First-principles data

| compound | symmetry | system | lab value | method | remark | result |
|---|---|---|---|---|---|---|
| SrAgVTe$_3$ | #11 | - | - | HSE | - | highest spin moment of any atom 2.144 Bohr magnetons |
| red lead (Pb$_3$O$_4$) | - | Lu substituting for Pb (3-fold site), 1 out of 12 | - | GGA-PBEsol | - | lattice constant c 6.778 Å; average bond length at the dopant site (3 nearest neighbors) 2.064 Å; atomic volume change ΔΩ/Ω$_0$ -1.488 % |
| ordered Cu$_2$CdSiTe$_{0.5}$Se$_{3.5}$ | #8 | - | - | DFT-LDA | doubtful: it includes the strain energy of another functional's geometry | E$_f$ -0.23 eV per atom |
| Mg$_3$La$_2$YAg$_3$ | #38 | - | - | LAK | - | D(E) averaged from about 0.4 eV below to about 0.4 eV above E$_F$ 0.857 states/eV per atom |
| zinc-blende BeS | - | Rh substituting for Be, 1 out of 27 | - | DFT-LDA | doubtful | total magnetic moment per cell 0.152 Bohr magnetons; highest spin moment of any atom 0.077 Bohr magnetons |
| ordered Ta$_{0.125}$Nb$_{0.875}$P | #38 | - | - | r²SCAN | - | unit-cell parameter a 3.335 Å; b lattice parameter 6.667 Å; lattice constant c 22.89 Å |
| Mg$_3$Si$_2$ | - | (100) surface slab, roughly 8 angstroms thick | - | PBEsol+D3(BJ) | - | D(E) averaged from about 0.2 eV below to about 0.2 eV above E$_F$ 0.293 states/eV per atom |
| ordered Ta$_{0.75}$Nb$_{0.25}$N | #44 | (100) face, t$_{film}$ = 4.4 Å | - | r²SCAN | - | D(E) averaged from about 0.2 eV below to about 0.2 eV above E$_F$ 0.869 states/eV per atom |
| Ca$_4$FeMnNiC$_5$ | #8 | - | - | GGA-PBEsol | doubtful: the cell and its end members may not have kept one structure | energy of mixing ΔE$_{mix}$ (reference states: Ca$_4$FeNi$_2$C$_5$ and Ca$_4$FeMn$_2$C$_5$, both in space group C2/m) -11.50 meV per atom |
| Sr$_5$Au$_2$Ga | #69 | - | - | mBEEF | - | D(E) averaged from about 0.4 eV below to about 0.4 eV above E$_F$ 0.748 states/eV per atom |
| Bi$_5$SbS$_2$Te$_7$ | #8 | 2D slab, thickness 1 layer | - | HSE06+D3(BJ) | - | VBM depth below vacuum 5.79 eV |
| Co$_2$Al$_5$ | #194 | Ir substituting for Co (12-fold site), 1 out of 8 | - | r²SCAN | - | substitution energy E$_{sub}$ -1.37 eV |
| Ga$_7$NP$_3$As$_3$ | #8 | Si substituting for P (site 2 of 3), 1 out of 9 | - | r2SCAN+SOC | - | theoretical energy gap between occupied and unoccupied states 0.000 eV |
| CrPd$_2$Au | #123 | - | - | r²SCAN | - | unit-cell parameter a 4.002 Å; lattice constant c 3.856 Å |
| Ti2In | I4/mmm | - | - | r²SCAN | - | unit-cell parameter a 3.330 Å; lattice constant c 9.933 Å |
| Ta$_4$VGe$_3$ | #140 | - | - | vdW-DF3-opt1 | doubtful: it includes the strain energy of another functional's geometry | E$_f$ -0.39 eV per atom |
| ZrSiO4 | I41/amd | V substituting for Si, 1 in 8 | - | MVS | - | total magnetic moment per cell 0.998 Bohr magnetons; highest spin moment of any atom 0.851 Bohr magnetons |
| TiTa$_4$Mo$_5$ | #123 | (101) face, t$_{film}$ = 9.4 Å | - | EAM (force field) | - | γ$_{surf}$ 2.44 J m-2 |
| ZnTe | #181 | Ag substituting for Zn, 1 out of 12 | undoped ZnTe (phase not stated): band gap = 2.26 eV (300 K, direct; zincblende and wurtzite not distinguished) | HSE | - | theoretical widest DOS gap near the Fermi level E$_F$ 1.086 eV; theoretical energy gap between occupied and unoccupied states 0.000 eV |
| Mg2RuGa3 | R-3m | neutral Ga-on-Ru antisite, 24-atom cell, from the pure elements | - | SCAN+rVV10 | - | formation enthalpy 2.19 eV |
| ordered ScTe$_{0.5}$Se$_{0.5}$ | #166 | neutral Se self-interstitial, 28-atom cell, chemical potentials of the pure elements | - | PET-MAD-S 1.6 (machine-learned potential) | - | formation enthalpy 2.12 eV |
| Fe$_5$Pt$_2$Pd$_2$Ni | #99 | (110) face, t$_{film}$ = 7.5 Å | - | HSE12 | - | magnetic moment 1.89 μ_B/atom |
| Ti3Te2 | I4/mmm | sheet, 2 layers | - | r2SCAN+D3(BJ) | - | cleavage energy 0.65 J m-2 |
| AlB$_2$ | #191 | (10$\bar{1}$1) face, t$_{film}$ = 10.2 Å | - | HSE | doubtful | E$_{vac}$ − E$_F$ 4.28 eV |
| Ga$_3$NAs$_2$ | #20 | neutral N monovacancy, 24-atom cell, chemical potentials of the pure elements | - | DFT-LDA | doubtful: it includes the strain energy of another functional's geometry | formation enthalpy 2.36 eV |
| PdAuSn$_4$ | #123 | Sb substituting for Sn, 1 out of 16 | - | HSE | - | D(E) averaged from about 0.4 eV below to about 0.4 eV above E$_F$ 0.380 states/eV per atom |
| Mg$_2$LaPd | #63 | - | - | r²SCAN | - | mean atomic volume 23.8 Å³/atom |
| LiBC | #194 | (11$\bar{2}$0) face, t$_{film}$ = 5.5 Å | - | HSE06@PBE | - | theoretical band gap E$_g$ 1.42 eV |
| PdGa$_3$ | #63 | (100) face, t$_{film}$ = 5.1 Å | - | r2SCAN+SOC | doubtful | D(E) averaged from about 0.2 eV below to about 0.2 eV above E$_F$ 0.390 states/eV per atom |
| Ca$_2$La$_2$Pd$_2$CuAg | #8 | - | - | optB88-vdW | - | theoretical band gap E$_g$ 0.00 eV |
| Mn5ZnGa2 | I4/mmm | (100) surface, 5.6 Å film | - | HSE | doubtful | E$_{vac}$ − E$_F$ 4.28 eV |
| KSrBr$_3$ | #63 | (110) face, t$_{film}$ = 12.6 Å | - | vdW-DF-C09 | - | VBM depth below vacuum 6.26 eV |